Simulation summary

crystal  system  functional  remark  result
(111)-oriented Si surface capped with H atoms  reaction SiHCl(g) + H* → SiH2Cl* (insertion in a surface bond) at a surface Si atom, 1.15 nm² cell  r2SCAN+rVV10  -  Si-Si distance at the transition state (a bond that the reaction forms) 2.39 Å; Si-H distance at the transition state (a bond that the reaction forms) 1.68 Å; Si-H distance at the transition state (a bond that the reaction breaks) 1.72 Å
clean Si0.5Ge0.5(001)-2×1, strained to the lattice of Si (−2.0%)  reaction SiH4(g) → SiH3* + H* (dissociative adsorption; SiH3 goes to the Si atom and H to the Ge atom) at the two atoms of one dimer (bare Si and bare Ge), 2.36 nm² cell  r2SCAN+rVV10  one random arrangement of the alloy  Si-Si distance at the transition state (a bond that the reaction forms) 2.75 Å; H-Ge distance at the transition state (a bond that the reaction forms) 1.69 Å; Si-H distance at the transition state (a bond that the reaction breaks) 1.72 Å; lower bound on the transition state's imaginary frequency 245 cm-1